DFT results

Calculations on the reaction MoCl5 → MoCl5* (between the inhibitors) at a full inhibitor layer of methanethiol (bound by MeSH → CH3S* + ½ H2; 6.2 per nm²) on bare TiN(100) (1.78 nm² cell) with r²SCAN+rVV10 (remark: not checked against measurements; the top may be a constrained point on the way into the layer) yield a transition-state level, with the zero of energy at the separated reactants of -1.27 eV.
Calculations on the reaction [C6H5N]H* + Mo(NtBu)2(NMe2)2 → [C6H5N]Mo(NtBu)2(NMe2)* + HNMe2 (Mo(NtBu)2(NMe2)2 = bis(tert-butylimido)bis(dimethylamido)molybdenum) at a full inhibitor layer of aniline (bound by aniline + OH* → C6H6N* + H2O; 4.5 per nm²), less one molecule per cell, on amorphous Al2O3 with 7.2 OH per nm² (1.11 nm² cell) with ωB97M-V//r²SCAN+rVV10 (remark: not checked against measurements; one patch of a glass that a learned potential made; the slab has a lower form) yield a transition-state level, with the zero of energy at the separated reactants of 1.42 eV, an energy change of reaction from isolated reactants to adsorbed products of 1.06 eV and a reaction energy to the fully separated products, referenced to the separated reactants of 0.88 eV.
Calculations on the reaction [C2H3O2]* + Ta(NMe2)5 → NMe2* + [C2H3O2]Ta(NMe2)4 (Ta(NMe2)5 = pentakis(dimethylamido)tantalum) at a full inhibitor layer of acetic acid (bound by AcOH + OH* → C2H3O2* + H2O; 3.4 per nm²), less one molecule per cell, on amorphous SiO2 surface with an OH density of 4.1 nm⁻² (1.45 nm² supercell) with r²SCAN+rVV10 (remark: not checked against measurements; an unconfirmed saddle; one patch of a glass that a learned potential made; the slab has a lower form) yield a transition-state level, with the zero of energy at the separated reactants of 0.60 eV and a barrier height measured from the adsorbed state of 1.42 eV.
Calculations on the reaction O-[C4H12NSi]* + Ru(EtCp)2 → O-Ru(EtCp)* + [C4H12NSi]EtCp (Ru(EtCp)2 = bis(ethylcyclopentadienyl)ruthenium) at a full inhibitor layer of bis(dimethylamino)dimethylsilane (bound by SiMe2(NMe2)2 + H* → SiC4H12N* + C2H7N; 2.0 per nm²) on β-Si3N4(0001) with 6.0 OH and 6.0 NH per nm² (1.50 nm² cell) with r²SCAN+rVV10 (remark: not checked against measurements; from a constrained structure, not a true saddle; the slab has a lower form) yield a transition-state level, with the zero of energy at the separated reactants of 7.79 eV and a barrier height measured from the adsorbed state of 8.38 eV.
With r²SCAN+rVV10, we obtain for the reaction O-H* + Hf(NEtMe)4 → O-Hf(NEtMe)3* + HNEtMe (Hf(NEtMe)4 = tetrakis(ethylmethylamido)hafnium) at a full inhibitor layer of butylphosphonic acid (bound by BuPO3H2 + OH* → PC4H10O3* + H2O; 3.3 per nm²) on amorphous HfO2 surface with an OH density of 6.7 nm⁻² (1.19 nm² supercell) (remark: not checked against measurements; a structure isn't fully relaxed; from a constrained structure, not a true saddle; one patch of a glass that a learned potential made; other bonds change too) a transition-state level, with the zero of energy at the separated reactants of 3.52 eV, a barrier height measured from the adsorbed state of 4.32 eV and a ΔE‡ shift of the TS level by the inhibitor (inhibited − uninhibited, best site on each) of 5.68 eV.
With rev-vdW-DF2//r²SCAN+rVV10, we obtain for the reaction MoCp2H2 → MoH(C5H5)2* + H* (MoCp2H2 = bis(cyclopentadienyl)dihydridomolybdenum) at a full inhibitor layer of bis(dimethylamino)dimethylsilane (bound by SiMe2(NMe2)2 → SiC6H17N2* + ½ H2; 2.0 per nm²) on clean Mo(110) surface (1.54 nm² supercell) (remark: not checked against measurements; from a constrained structure, not a true saddle; the inhibitors move aside, over an unknown barrier; the top may be a constrained point on the way into the layer) a transition-state level, with the zero of energy at the separated reactants of 0.98 eV and a ΔE‡ shift of the TS level by the inhibitor (inhibited − uninhibited, best site on each) of 3.89 eV.
Calculations on the reaction Ru(tmm)(CO)3 → Ru(tmm)(CO)2* + CO* (Ru(tmm)(CO)3 = tricarbonyl(trimethylenemethane)ruthenium) at a full inhibitor layer of N,N-dimethylaniline (bound by PhNMe2 → C8H10N* + ½ H2; 1.9 per nm²), less one molecule per cell, on clean Ru(0001) surface (1.57 nm² supercell) with optB88-vdW//r²SCAN+rVV10 (remark: not checked against measurements) yield a transition-state level, with the zero of energy at the separated reactants of -3.47 eV, a ΔE‡ shift of the TS level by the inhibitor (inhibited − uninhibited, best site on each) of -0.32 eV and an energy change of reaction from isolated reactants to adsorbed products of -3.64 eV.
With r²SCAN on r²SCAN+rVV10 geometries, we obtain for the reaction Si-C + H2O → Si-OH + H-C of one molecule with one Si-C bond in OSG (SiCOH) with a Si-CH2-Si to Si-O-Si ratio of 1:3 (Si32C16O48H32 cell) (lowest-lying among such bonds considered) (remark: barely checked against measurements; the glass is a bond-switching model; probably about 0.2 eV too low, to judge by coupled cluster on molecules) a TS energy (relative to the isolated molecule and bare glass) of 1.65 eV.
With optB88-vdW//r²SCAN+rVV10, we obtain for the reaction HfCl4 → HfCl3* + Cl* at a full inhibitor layer of benzaldehyde (bound by benzaldehyde → C7H5O* + ½ H2; 2.0 per nm²) on clean W(110) surface (1.48 nm² supercell) (remark: not checked against measurements; from a constrained structure, not a true saddle; the inhibitors move aside, over an unknown barrier) a transition-state level, with the zero of energy at the separated reactants of -1.26 eV, a barrier height measured from the adsorbed state of 0.04 eV and a ΔE‡ shift of the TS level by the inhibitor (inhibited − uninhibited, best site on each) of 1.18 eV.
Calculations on the reaction O-[C4H12NSi]* + Ru(EtCp)2 → O-Ru(EtCp)* + [C4H12NSi]EtCp* (Ru(EtCp)2 = bis(ethylcyclopentadienyl)ruthenium) at a full inhibitor layer of bis(dimethylamino)dimethylsilane (bound by SiMe2(NMe2)2 + H* → SiC4H12N* + C2H7N; 2.3 per nm²), less one molecule per cell, on hydroxylated (-111) surface of monoclinic ZrO2, with 4.5 bridging OH groups per nm² (1.33 nm² supercell) with r²SCAN+rVV10 (remark: not checked against measurements; from a constrained structure, not a true saddle) yield a transition-state level, with the zero of energy at the separated reactants of 5.70 eV and a barrier height measured from the adsorbed state of 6.88 eV.
With r²SCAN on r²SCAN+rVV10 geometries, we obtain for the reaction Si-CH3 + H2 → Si-H + CH4 of one molecule with one Si-CH3 bond in OSG (SiCOH) with one methyl group per three Si atoms (modeled as Si30C10O55H30) (lowest-lying among such bonds considered) (remark: barely checked against measurements; the glass is a bond-switching model; probably about 0.2 eV too low, to judge by coupled cluster on molecules) a TS energy (relative to the isolated molecule and bare glass) of 2.83 eV.
With r²SCAN on r²SCAN+rVV10 geometries, we obtain for the reaction La-O + H2O → La-OH + H-O of one molecule with one La-O bond in amorphous La2Si2O7 (at one 2.51 Å bond picked as typical, with the attacked La bonded to 7 O, and the leaving O to 1 Si and 2 La at angles of 97° and 136° to the bond) (remark: barely checked against measurements; a learned potential made the glass; other bonds change too; probably about 0.2 eV too low, to judge by coupled cluster on molecules; the search is unsure in glasses with a metal) a TS energy (relative to the isolated molecule and bare glass) of 0.47 eV and an activation energy relative to the molecule's lowest-energy state next to the bond of 0.54 eV.
Calculations on the reaction P-O + H2 → P-H + H-O of one molecule with one P-O bond in P2O5-SiO2 glass with an atomic ratio Si:P of 8:1 (model composition Si32P4O74) (one representative site, d(P–O) = 1.59 Å, ∠P–O–P = 133°, attacked P bound to 4 O, leaving O to 2 P) with r²SCAN on r²SCAN+rVV10 geometries (remark: barely checked against measurements; the glass is a bond-switching model; probably about 0.2 eV too low, to judge by coupled cluster on molecules; the highest of 2 saddles; the H passes by way of another atom; a higher saddle may lie on the way) yield a TS energy (relative to the isolated molecule and bare glass) of 2.46 eV and an activation energy relative to the molecule's lowest-energy state next to the bond of 2.45 eV.
Calculations on the reaction Hf(NMe2)4 → Hf(NMe2)3* + NMe2* (Hf(NMe2)4 = tetrakis(dimethylamido)hafnium) at a full inhibitor layer of iodoethane (bound by EtI → C2H5* + I*; 2.7 per nm²), less one molecule per cell, on clean Cu(111) surface (1.48 nm² supercell) with rev-vdW-DF2//r²SCAN+rVV10 (remark: not checked against measurements; the inhibitors move aside, over an unknown barrier) yield a transition-state level, with the zero of energy at the separated reactants of 0.45 eV, a barrier height measured from the adsorbed state of 1.36 eV and an energy change of reaction from isolated reactants to adsorbed products of 0.39 eV.
With rev-vdW-DF2//r²SCAN+rVV10, we obtain for the reaction [C4H9O3P]H* + HfCl4 → [C4H9O3P]HfCl3* + HCl at a full inhibitor layer of butylphosphonic acid (bound by BuPO3H2 + OH* → PC4H10O3* + H2O; 4.7 per nm²) on amorphous Ta2O5 surface with an OH density of 4.7 nm⁻² (1.27 nm² supercell) (remark: not checked against measurements; one patch of a glass that a learned potential made; the slab has a lower form) a transition-state level, with the zero of energy at the separated reactants of 0.69 eV, a barrier height measured from the adsorbed state of 1.12 eV and a reaction energy to the fully separated products, referenced to the separated reactants of 0.14 eV.
With rev-vdW-DF2 on r²SCAN+rVV10 geometries, we obtain for the reaction Si-O + HF → Si-F + H-O of one molecule with one Si-O bond in SiOₓ glass (x = 1.5, simulated as Si44O66) (for a representative 1.63 Å Si–O bond, attacked Si coordinated by 3 O and 1 Si, leaving O by 2 Si, Si–O–Si angle 137°) (remark: barely checked against measurements; the glass is a bond-switching model; probably about 0.2 eV too low, to judge by coupled cluster on molecules) a TS energy (relative to the isolated molecule and bare glass) of 0.95 eV and an activation energy relative to the molecule's lowest-energy state next to the bond of 1.44 eV.